Within r2SCAN meta-GGA, NaMo4O6 [P4/mbm, #127] (NM calculation) is found to have a ΔHf of -1.88 eV atom⁻¹.
Ta3CoB4 [Amm2, #38] was studied in r2SCAN meta-GGA, where its ΔHf equals -0.71 eV atom⁻¹.